Simulation summary

## InN, +2.25% biaxial strain in the (0001) plane
LDA results
softest optical mode frequency at q = 0 (negative if unstable): 89.04 cm⁻¹